Computed values

HSE06 on r2SCAN geometries gives a Zn atom (neighbours O at 1.91, 1.97, 2.05 and 2.12 Å; nearest metal In at 3.04 Å; 2.04 Å from the defect) at an O vacancy (charge +1; the missing O was bonded to 2 Ga and 1 Zn; nearest metals Ga at 1.7 Å, Zn at 2.0 Å, Ga at 2.6 Å, Zn at 3.4 Å and Ga at 3.5 Å) in a-InGaZnO (In:Ga:Zn = 1:2:1) (remark: not checked against measurements; a learned potential made the glass; the isotropic part lacks core polarization; this form is never the stable one in HSE06) an isotropic ⁶⁷Zn hyperfine coupling constant of 10.3 MHz, a principal value of A(⁶⁷Zn) with the smallest magnitude of 6.7 MHz, a principal ⁶⁷Zn HFCC (middle in magnitude) of 9.7 MHz and a largest-magnitude principal component of the zinc-67 hyperfine interaction of 14.6 MHz.